First-principles data

PrZn3MnN4 [P3m1] | DFT (r2SCAN) | D_calc: 6.44 g/cm^3 | energy above the lowest-energy combination of other phases: 88 meV atom⁻¹ | density of states at the Fermi energy: 0.27 per eV per atom